Computed values

V_O + S near the interface of a-SiO₂ on a-InGaZnO₄, within non-crystalline InGaZnO₄, 1.2 Å from interface no. 2; HISS (remark: one site in one model; includes a wider rearrangement of the stack; a lower structure may be missing; not checked against measurements); dissociation energy for release of a free S atom, E_F = E_VBM of a-InGaZnO₄: -0.63 eV; binding energy E_b referenced to an isolated S atom, positive for a bound state, for the Fermi level at the middle of the amorphous InGaZnO₄ band gap: 2.93 eV
V_O + S near the interface of a-Al₂O₃ on a-InGaZnO₄, within non-crystalline InGaZnO₄, 6.4 Å from interface no. 1; HSE06 (remark: one site in one model; not checked against measurements); S binding energy at fixed charge state q = 0 (free-atom reference, positive = bound): 3.20 eV